Crystal; Space group; Theory; Formation energy [eV per atom]
Ge3 Te4; P3̄m1; r2SCAN+rVV10; -0.01